Calculated properties

- Re23Si3Ti3 in R3m, no. 160: r²SCAN ρ 17.58 g/cm^3, cohesive energy (E_coh) 7.16 eV atom⁻¹, density of states at the Fermi level 0.69 per eV per atom